Task: estimate the G0W0@r2SCAN (with r2SCAN's spin-orbit coupling added) result for zirconium molybdate (ZrMo₂O₈) (P3̄m1).
Answer: calculated lowest direct G₀W₀ quasiparticle gap including SOC 5.31 eV and calculated Eg,dir − Eg (G0W0+SOC) 0.06 eV

Q: What does r2SCAN+rVV10 give for the neutral selenium vacancy (V_Se) in CuHg₂BSe₄ (I4̄)?
A: The ΔM_tot per vacancy is 0.00 μ_B.

Q: What does r2SCAN+rVV10 give for Ti2Re (P-3m1)?
A: The rigidity modulus is 77 GPa and the elastic modulus (E) is 205 GPa.

Q: What does r2SCAN give for ordered Mg₁.₅Zn₀.₅Au₃(311̄) surface (P2₁/m)?
A: The γ_surf is 0.93 J/m².

Q: What does r2SCAN give for face-centered cubic tin(100) surface?
A: The vacuum work function is 4.19 eV.
When Sn (I41/amd) is measured, the work function is 4.4 eV ((100) face).

Task: estimate the r2SCAN result for MgRuSn₂ (Cmcm).
Answer: volumetric mass density 7.60 g cm⁻³, energy relative to competing phases 16 meV per atom, cohesive energy Ec 3.79 eV/atom and density of states at the Fermi level 0.25 per eV per atom

Q: What does HSE06+D3 give for Sn₈(CNTe)(SCN)₇F₈ (Cm)?
A: The formation energy per atom is -0.54 eV/atom.

Q: What does r2SCAN+rVV10 give for Pb₃CoSn₁₂Te₁₆ (R3m)?
A: The maximum on-site magnetic moment is 2.37 μ_B, the saturation magnetic polarisation Js is 0.00 T, the abs((N_↑ − N_↓)/(N_↑ + N_↓)) at EF is 0.00 % and the ferromagnetic stabilization energy relative to the lowest competing magnetic order is -9 meV per magnetic atom.

Q: What does HSE06 give for BaFe2O4 (Cmc21)?
A: The calculated band gap is 4.69 eV.

Task: estimate the r2SCAN result for RbAg₃Sb₂ (C2/m).
Answer: formation energy per atom -0.18 eV/atom

Task: estimate the r2SCAN+rVV10 result for C4H6O3 (P21/c).
Answer: volumetric mass density 1.63 g cm⁻³, energy relative to competing phases 209 meV per atom and cohesive energy Ec 4.64 eV/atom

Q: What does r2SCAN+rVV10, harmonic give for cadmium hydroxychloride (Cd(OH)Cl) (P6₃mc)?
A: The lowest optical phonon frequency ω_opt(Γ) in r2SCAN (< 0 if imaginary) is 40 1/cm, the maximum Γ-point phonon frequency ω_max (r²SCAN, no non-analytic term correction) is 3719 1/cm, the lowest cell-doubling phonon frequency (r2SCAN, negative if imaginary) is 27 1/cm, the r2SCAN most negative phonon frequency (0 if no imaginary modes) is 0 1/cm, the upper limit of the r2SCAN phonon spectrum is 3719 1/cm and the ⟨ωph⟩ (r2SCAN) is 581 1/cm.

Q: What does r2SCAN give for Ca₄₈MnGe₇O₆₄ (Fm3̄m) (remark: the magnetic order is undecided)?
A: The magnetic moment is 0.03 Bohr magnetons per atom.

Q: What does r2SCANh give for Zn7PbSi8Sb4As12 (P1)?
A: The atomic volume is 23.3 Å^3/atom.

Task: estimate the r2SCAN result for La₆MoO₁₂ (R3̄).
Answer: bulk elastic modulus 130 GPa

Q: What does r2SCAN give for Sc7WB24O48 (P1)?
A: The calculated band gap is 1.90 eV.